Simulation summary

An O atom (of a hydroxyl; neighbours In at 2.19 Å (which has 6 O), In at 2.32 Å (6 O), In at 2.43 Å (7 O); H at 0.976 Å; 0.98 Å from the defect) at interstitial H (charge +1; as a hydroxyl; nearest metals In at 2.4 Å, In at 2.7 Å, In at 2.7 Å, In at 2.8 Å and In at 2.8 Å) in amorphous In2O3 was studied in HSE06 ΔSCF on r²SCAN geometries (remark: a learned potential made the glass; without the cell's charged background, about 0.2 eV higher per unit of positive charge), where its XPS chemical shift ΔEb of the O 1s level relative to its mean in the defect-free film equals 1.37 eV.
A scandium-on-ruthenium substitution (Sc_Ru) in cubic RuSi (space group Pm-3m) (rich limits set by the pure elements or spontaneous vacancies, ignoring other compounds) was studied in PBEsol on r²SCAN geometries (remark: not checked against measurements; may not be converged with the cell's size), where its defect formation energy of dissolved Sc, Ru-rich chemical potentials, bulk Sc reference equals 1.36 eV and its defect formation energy of dissolved Sc, Si-rich chemical potentials, bulk Sc reference equals 0.44 eV.
Within HSE06 on r²SCAN geometries, 4H-SiC:Zn (P63mc, 1.56% of Si sites, [Zn] = 7.6×10²⁰ cm⁻³) (periodic array of neutral dopants, site beside 4 C (hexagonal), at the undoped r2SCAN lattice, site symmetry 3m, no spin-orbit coupling) (remark: not checked against measurements; another form is close in energy, and other methods may prefer it; the valence band edge is ill-defined) is found to have a minority-spin VB edge shift (doped − undoped), lowest split level of -0.104 eV, a lowest Ev sublevel spectral weight (minority spin) of 78 %, a minority-spin VB edge shift (doped − undoped), second-lowest split level of 0.855 eV and a spectral weight of the second-lowest minority-spin level derived from the valence-band edge of 19 %.
The complex formed by a substitutional gold impurity and a vanadium interstitial in Si (charge +1, spin 1/2, about C2v symmetry, nucleus: Au with 4 Si at 2.40 to 2.46 Å and 1 V at 2.75 Å, part of the defect, 2.75 Å from the atom with the most spin) was studied in PBEsol on HSE06 geometries (remark: the ground state is unsure; may be spin-contaminated), where its net spin within the atom's Voronoi cell equals -0.107 electrons.
The ligand transfer F* + Hhfac → hfac* + HF, which hands hfac to a top Ca atom (originally bonded to 7 F) on (111) surface of CaF2 (1.52 nm² cell) was studied in rev-vdW-DF2//r²SCAN+rVV10 (remark: r2SCAN+rVV10 missed its lab check on barriers; a lower path may exist; no saddle was found), where its E(TS) − E(adsorbed state) equals 0.95 eV.
Within r²SCAN+rVV10, a C atom (bonded to 2 F and C, and to O of the surface) of intact adsorbed hexafluorobutadiene on monoclinic ZrO2(-111) hydroxylated to 4.5 bridged OH groups/nm² (coverage 0.75 per nm²) is found to have a shortest C–F bond of 1.36 Å, a distance from C to its farthest bonded F neighbor of 1.46 Å, a r(C-C) of 1.51 Å, a C–O bond length to the surface of 1.34 Å and a vertical distance above the highest heavy atom of the adsorbate-free surface of 0.6 Å.
The band of the C-O stretch of CO bonded to W (mixed with the C-O stretch of CO bonded to Ru; the lower in wavenumber of 2 such; one mode per cell) at the reacting site after the step W(CO)5* → W(CO)4* + CO* (earlier: W(CO)6 dissociates at its bond to CO) on clean Ru(0001) (1.0 nm² cell) was studied in r²SCAN+rVV10 (remark: the product may have lower forms), where its d_avg of the bonds involved in the stretching mode equals 1.146 Å, its Cartesian force constant of the bonded pair projected onto the bond axis equals 102.0 eV/Å² and its relative contribution of the named vibration to the band equals 53 %.
Within GGA-PBEsol, the polar Pca2₁ phase of HfO2 with 12.5 cat.% Sc and 6.25 cat.% Mo (stress-free, one quasi-random Hf26Sc4Mo2O64 cell, single domain, axis 1 the long one and 3 along the polarization as counted from fluorite) (remark: not checked against measurements) is found to have an elastic tensor component C44 of 83 GPa, an elastic tensor component C55 of 75 GPa and an elastic tensor component C66 of 114 GPa.